Computed values

monoclinic Rb₂Ag₂HfTe₄ (space group C2/m) by SOGGA -> calculated band gap 0.00 eV
rhombohedral ordered In₀.₇₅Ga₀.₂₅Sb (space group R3̄m) by MGGAC -> calculated band gap 0.00 eV